{"compound": "Al2Cu2S2TeSe", "space_group": "P1, no. 1", "method": "PBEsol+D3(BJ)", "theoretical band gap E_g [eV]": 1.1}
{"compound": "BiGaSSe3", "space_group": "P1, no. 1", "method": "PBEsol", "remark": "doubtful", "relative permittivity ε_r (electronic contribution, averaged over directions)": 8.608, "orientationally averaged refractive index in the long-wavelength limit": 2.934}
{"compound": "Sn3Si2", "space_group": "Imm2, no. 44", "system": "-1% uniaxial strain parallel to [010]", "method": "r²SCAN", "cell length a [Å]": 4.304, "unit-cell edge length b [Å]": 4.284, "c-axis lattice parameter [Å]": 30.89, "ρ_calc [g/cm^3]": 4.808, "nearest-neighbor distance averaged over all atoms [Å]": 2.600, "shortest Si–X distance (X in the first shell) [Å]": 2.477}
{"compound": "B2NP", "space_group": "P-4m2, no. 115", "system": "+2% equibiaxial strain in (001), other strain components zero", "method": "AK13", "theoretical band gap E_g [eV]": 1.4}